- pristine Ru(0001), reaction [C3H3N2]* + HfCl4 → Cl* + [C3H3N2]HfCl3* at a full inhibitor layer of imidazole (bound by imidazole → C3H3N2* + ½ H2; 4.4 per nm²), A = 1.57 nm², P = 10 Pa: transition-state theory on rev-vdW-DF2//r2SCAN+rVV10 (remark: not checked against measurements; from a constrained structure, not a true saddle; the product can fall back, so it assumes a further step that takes 1 s; the top may be a constrained point on the way into the layer; with estimated vibrations) log10(r_net / s⁻¹) per site at 150 °C, competing reactions neglected -2.3, log10(r_net / s⁻¹) per site at 250 °C, competing reactions neglected -0.3, log10(r_net / s⁻¹) per site at 350 °C, competing reactions neglected -2.1
- pristine W(110), reaction Hf(MeCp)2Me2 → C14H19Hf* + H* (by C-H scission; Hf(MeCp)2Me2 = dimethylbis(methylcyclopentadienyl)hafnium) at a full inhibitor layer of butanethiol (bound by BuSH → C4H9S* + ½ H2; 6.1 per nm²), less one molecule per cell,, A = 1.48 nm², P = 10 Pa: transition-state theory on r2SCAN+rVV10 (remark: not checked against measurements; a product has no bond to the surface, and might desorb; assumes that the H is carried off; the reference layer relaxed to a lower form; with estimated vibrations) log10(r_net / s⁻¹) per site at 150 °C, competing reactions neglected -19.7, log10(r_net / s⁻¹) per site at 250 °C, competing reactions neglected -16.5, log10(r_net / s⁻¹) per site at 350 °C, competing reactions neglected -14.4
- bare TiN(100), reaction Ru(tmm)(CO)3 → Ru(tmm)(CO)2* + CO* (Ru(tmm)(CO)3 = tricarbonyl(trimethylenemethane)ruthenium) at a full inhibitor layer of 1,3-dimethylimidazol-2-ylidene (bound by IMe → C5H7N2* + ½ H2; 3.4 per nm²), 1.78 nm² cell, gas at 10 Pa: transition-state theory on optB88-vdW//r2SCAN+rVV10 (remark: not checked against measurements; a product has no bond to the surface, and might desorb; an unconfirmed saddle; its electronic state is in doubt; the product can fall back, so it assumes a further step that takes 1 s; with estimated vibrations) log10(r_net / s⁻¹) per site at 150 °C, competing reactions neglected -9.4, log10(r_net / s⁻¹) per site at 250 °C, competing reactions neglected -10.2, log10(r_net / s⁻¹) per site at 350 °C, competing reactions neglected -10.7
- amorphous HfO2 surface with an OH density of 6.7 nm⁻² and chemisorbed O-Co(C5H5)* formed when cobaltocene reacts at O-H* and releases CpH, reaction Co(C5H5)* + H2 → CoH(C5H5)* + H* (with that H on an atom that held the fragment), A = 1.19 nm², P = 10 Pa: transition-state theory on HSE06-D3(BJ)//r2SCAN+rVV10 (remark: not checked against measurements; one patch of a glass that a learned potential made; the precursor's own reaction is doubtful; the product can fall back, so it assumes a further step that takes 1 s; the reference surface relaxed to a lower form; with estimated vibrations) log10(r_net / s⁻¹) per site at 150 °C, competing reactions neglected -15.9, log10(r_net / s⁻¹) per site at 250 °C, competing reactions neglected -15.1, log10(r_net / s⁻¹) per site at 350 °C, competing reactions neglected -14.5, log10(r_net / s⁻¹) per site at 450 °C, competing reactions neglected -14.2
- amorphous SiO2 with 4.1 OH/nm², reaction O-H* + Ru(EtCp)2 → O-Ru(EtCp)* + EtCpH (Ru(EtCp)2 = bis(ethylcyclopentadienyl)ruthenium) at a full inhibitor layer of (dimethylamino)dimethyl(3,3,3-trifluoropropyl)silane (bound by SiMe2(C2H4CF3)(NMe2) + H* → SiC5H10F3* + C2H7N; 2.1 per nm²), less one molecule per cell,, A = 1.45 nm², P = 10 Pa: transition-state theory on HSE06-D3(BJ)//r2SCAN+rVV10 (remark: not checked against measurements; from a constrained structure, not a true saddle; one patch of a glass that a learned potential made; the slab has a lower form; with estimated vibrations) log10(r_net / s⁻¹) per site at 150 °C, competing reactions neglected -23.4, log10(r_net / s⁻¹) per site at 250 °C, competing reactions neglected -19.6, log10(r_net / s⁻¹) per site at 350 °C, competing reactions neglected -16.9
- pristine Cu(111), reaction [C5H7N2]* + Ru(tmm)(CO)3 → [C5H7N2]Ru(tmm)(CO)2* + CO (Ru(tmm)(CO)3 = tricarbonyl(trimethylenemethane)ruthenium) at a full inhibitor layer of 1,3-dimethylimidazol-2-ylidene (bound by IMe → C5H7N2* + ½ H2; 3.4 per nm²), A = 1.48 nm², P = 10 Pa: transition-state theory on rev-vdW-DF2//r2SCAN+rVV10 (remark: not checked against measurements; from a constrained structure, not a true saddle; the final products' energy is unknown; with estimated vibrations) log10(r_net / s⁻¹) per site at 150 °C, competing reactions neglected -46.6, log10(r_net / s⁻¹) per site at 250 °C, competing reactions neglected -37.9, log10(r_net / s⁻¹) per site at 350 °C, competing reactions neglected -32.0
- amorphous Si3N4 with 4.3×10¹⁴ cm⁻² NH2 and 4.3×10¹⁴ cm⁻² NH, reaction [C9H21NO3Si]H* + Ru(EtCp)2 → [C9H21NO3Si]Ru(EtCp)* + EtCpH (Ru(EtCp)2 = bis(ethylcyclopentadienyl)ruthenium) at a full inhibitor layer of (3-aminopropyl)triethoxysilane (bound by APTES → SiC9H22NO3* + H*; 1.7 per nm²), less one molecule per cell,, A = 1.16 nm², P = 10 Pa: transition-state theory on HSE06-D3(BJ)//r2SCAN+rVV10 (remark: not checked against measurements; its edge-sharing tetrahedra may be unusually reactive; one patch of a glass that a learned potential made; the slab has a lower form; with estimated vibrations) log10(r_net / s⁻¹) per site at 150 °C, competing reactions neglected -28.2, log10(r_net / s⁻¹) per site at 250 °C, competing reactions neglected -22.9, log10(r_net / s⁻¹) per site at 350 °C, competing reactions neglected -19.5
- Si(100)-(2×1), with one H on each dimer atom, carrying the product of Si-H* + Ru(EtCp)(dmpd) → Si-Ru(EtCp)* + Hdmpd, reaction Ru(EtCp)* + H2 → RuH* + EtCpH, A = 1.18 nm², P = 10 Pa: transition-state theory on r2SCAN+rVV10 (remark: not checked against measurements; other bonds change too; the product can fall back, so it assumes a further step that takes 1 s; the reference surface relaxed to a lower form; the saddle may be that of another motion) log10(r_net / s⁻¹) per site at 150 °C, competing reactions neglected -4.2, log10(r_net / s⁻¹) per site at 250 °C, competing reactions neglected -3.4, log10(r_net / s⁻¹) per site at 350 °C, competing reactions neglected -2.7, log10(r_net / s⁻¹) per site at 450 °C, competing reactions neglected -1.1
- a-Al2O3 with 7.2 F/nm², reaction RuCp2 → Ru(C5H5)* + C5H5* (RuCp2 = bis(cyclopentadienyl)ruthenium), A = 1.11 nm², P = 10 Pa: transition-state theory on rev-vdW-DF2//r2SCAN+rVV10 (remark: this method missed its lab check on sticking probabilities; a lower path may exist; a structure isn't fully relaxed; one patch of a glass that a learned potential made; the product can fall back, so it assumes a further step that takes 1 s; the slab has a lower form) log10(r_net / s⁻¹) per site at 150 °C, competing reactions neglected -37.9, log10(r_net / s⁻¹) per site at 250 °C, competing reactions neglected -33.1, log10(r_net / s⁻¹) per site at 350 °C, competing reactions neglected -29.9, log10(r_net / s⁻¹) per site at 450 °C, competing reactions neglected -27.5
- pristine Mo(110), reaction Mo(CO)6 → Mo(CO)6* (between the inhibitors) at a full inhibitor layer of pyridine (bound by pyridine → C5H4N* + ½ H2; 4.6 per nm²), less one molecule per cell,, A = 1.54 nm², P = 10 Pa: transition-state theory on optB88-vdW//r2SCAN+rVV10 (remark: not checked against measurements; from a constrained structure, not a true saddle; other bonds change too; the top may be a constrained point on the way into the layer; with estimated vibrations) log10(r_net / s⁻¹) per site at 150 °C, competing reactions neglected 0.5, log10(r_net / s⁻¹) per site at 250 °C, competing reactions neglected -0.3